{"formula": "Cl substituting for Al at the coincidence interface of Al3Sc(111) with two sheets of graphene", "case": "most stable site, one solute atom per 0.87 nm², matched at 3:16 surface cells, rotated by 30°, graphene strained by 1.8% and 1.8%", "xc": "r²SCAN+rVV10", "remark": "an idealized interface, with no sites tried inside the graphene", "shortest Cl–Al interatomic distance involving the solute [Å]": 2.33, "shortest Cl–Sc interatomic distance involving the solute [Å]": 2.44, "shortest Cl–C interatomic distance involving the solute [Å]": 3.00, "Bader charge of the chlorine solute [e]": -0.88, "V_Voronoi of the Cl solute [Å^3]": 24.2}
{"formula": "SiO₂(0001) (α-quartz, 9.7 geminal silanols/nm²)", "case": "C atom (in C12H31N4W; bonded to 3 H and C; one of 6 alike) of reacted W(NtBu)2(NMe2)2 (turned into C12H31N4W (with H from the slab, on O)), adsorbed at an areal density of 0.70/nm²", "xc": "r²SCAN ΔSCF on r²SCAN+rVV10 geometries", "remark": "not checked against measurements; other products may be lower", "core-level C 1s binding-energy shift (relative to C bonded to 3 H and C in gaseous W(NtBu)2(NMe2)2) [eV]": 0.16, "initial-state part of the C 1s shift (relative to C bonded to 3 H and C in gaseous W(NtBu)2(NMe2)2) [eV]": 0.70, "final-state (screening) part of the C 1s shift (relative to C bonded to 3 H and C in gaseous W(NtBu)2(NMe2)2) [eV]": -0.54}
{"formula": "gaseous SnMe3(NHMe)", "case": "name: trimethyl(methylamido)tin", "xc": "ωB97M-V//ωB97X-D3(BJ)", "remark": "the ion is at best metastable", "weight of Sn-centered 5p orbitals in the relaxed anion's excess-electron orbital [%]": 36, "weight of Sn-centered 5s orbitals in the relaxed anion's excess-electron orbital [%]": 16, "weight of N-centered 2p orbitals in the relaxed anion's excess-electron orbital [%]": 15, "weight of C-centered 2p orbitals in the relaxed anion's excess-electron orbital [%]": 12, "weight of H-centered 1s orbitals in the relaxed anion's excess-electron orbital [%]": 6, "weight of C-centered 2s orbitals in the relaxed anion's excess-electron orbital [%]": 4}
{"formula": "H:Si₀.₅Ge₀.₅(100)-(2×1) with both atoms of every dimer singly H-terminated", "case": "O atom (in C4H12HfO4; bonded to C and Hf; O-C 1.40 Å, O-Hf 1.92 Å; one of 2 alike) of reacted Hf(OMe)4 (inserted into a surface Ge-Si bond), adsorbed at an areal density of 0.82/nm²", "xc": "HSE06 ΔSCF on r²SCAN+rVV10 geometries", "remark": "its lab check passed, but had no case like this; one random arrangement of the alloy; other products may be lower", "O 1s XPS binding energy referred to the vacuum level of the surface before adsorption and calibrated to a single measured peak [eV]": 536.41}